First-principles data

When the recoil ejection of GeCl from the surface of Ge(111):Cl (1 Cl on each outermost Ge) (kick along the outward normal to the group GeCl as a whole, which has 3 Ge-Ge bonds to the surface and whose Ge lies 2.16 Å below the highest atom, 1.25 nm² cell at 0 K, one trajectory after a recoil of 5.81 eV) is calculated with r²SCAN molecular dynamics, the outward z-displacement of GeCl at time 16.56 fs is 0.52 Å, the outward z-displacement of GeCl at time 34.95 fs is 1.04 Å, the outward z-displacement of GeCl at time 56.76 fs is 1.53 Å, the outward z-displacement of GeCl at time 82.99 fs is 2.03 Å, the outward z-displacement of GeCl at time 114.25 fs is 2.57 Å and the outward z-displacement of GeCl at time 145.51 fs is 3.06 Å.